DFT results

compound  symmetry  functional  atomic volume [A^3/atom]
Cs2SrPbSn3  P21/m, #11  r2SCAN  43.5
CuMnO3  Cmmm, #65  r2SCAN  9.7